Calculated properties

crystal	symmetry	case	method	result
PtTe5	Cmmm, No. 65	at 4.5 GPa	DFT (r2SCAN)	calculated energy gap 0.00 eV
ordered Sn0.5Si0.5O2	I-4, No. 82	-	DFT (LDA)	atomic volume 15.9 A^3/atom
Mg6SO3Se2	P1, No. 1	at 3 GPa	r2SCAN+D3(BJ)-ATM	direction-averaged optical dielectric constant 4.240; direction-averaged n(0) 2.059
AlIn3S2Se4	P1, No. 1	-	DFT-PBEsol	hole effective mass (harmonic mean over directions) 0.473 m_0; VRH shear modulus G 14.67 GPa; VRH-averaged elastic modulus E 36.65 GPa; maximum zone-centre phonon frequency ω_max of the modelled cell 468.4 cm-1; mixing enthalpy with respect to Cc Al2SSe2 and Cc In2SSe2 2.640 meV per atom; Voigt-Reuss-Hill Poisson ratio ν_VRH 0.249